{"compound": "non-crystalline In2O3", "system": "In atom (with a share of the trapped electrons; neighbours O at 2.15, 2.17 and 2.31 Å; nearest metal In at 2.99 Å; 1.66 Å from the defect) at an O vacancy with one H 2.5 Å away (charge -1; as H on metal; the missing O was bonded to 3 In; the metals nearest to the vacant site are In at 1.7 Å, In at 2.0 Å, In at 2.5 Å, In at 3.3 Å and In at 4.0 Å)", "method": "LAK ΔSCF on r2SCAN geometries", "remark": "not checked against measurements; a learned potential made the glass; it may ionize in a larger cell; metals trap two of the electrons, and in HSE06 such forms are almost never as stable as charge +1; without the cell's charged background, about 0.2 eV higher per unit of positive charge", "In 3d chemical shift in binding energy, referenced to the average of all In sites in the defect-free film [eV]": -0.33}
{"compound": "a-InZnO (In:Zn = 5:1)", "system": "In atom (neighbours O at 2.13, 2.17, 2.19, 2.20 and 2.37 Å; H at 1.91 Å; nearest metal Zn at 2.75 Å; 1.91 Å from the defect) at interstitial H (charge -1; as H on metal; nearest metals In at 1.9 Å, In at 1.9 Å, In at 3.2 Å, In at 3.2 Å and In at 3.5 Å)", "method": "r2SCAN ΔSCF", "remark": "not checked against measurements; a learned potential made the glass; usually not the lowest form at this charge; includes a lasting rearrangement of the glass; without the cell's charged background, about 0.2 eV higher per unit of positive charge", "In 3d chemical shift in binding energy, referenced to the average of all In sites in the defect-free film [eV]": 0.06}